tetragonal Al5Ti4 (I4/mmm, #139) / r²SCAN / volume: 16.0 Å³/atom
rhombohedral Mg2S8Sc3V (R-3m, #166) / r²SCAN / quadrupole coupling size (Sc): 3.94 MHz / highest NQR line (Sc): 0.840 MHz / field gradient Vzz (V): 6.42 ×10²¹ V/m² / field gradient's asymmetry (V): 0.73 / quadrupole coupling size (V): 8.08 MHz / highest NQR line (V): 1.63 MHz
SnNbSe2 (P-6m2) / r²SCAN (remark: metallic, and in good metals electrons carry most of the heat) / bulk over shear modulus: 2.43 / longitudinal sound speed: 3.94 km/s / transverse sound speed: 2.03 km/s / mean sound speed: 2.27 km/s / Debye temperature: 236 K / minimum lattice thermal conductivity: 0.54 W/(m K)
rhombohedral LaMg2Ni9 (R-3m, #166) / r²SCAN / mean Bader charge (La): 1.39 e / mean Bader charge (Mg): 1.59 e / mean Bader charge (Ni): -0.51 e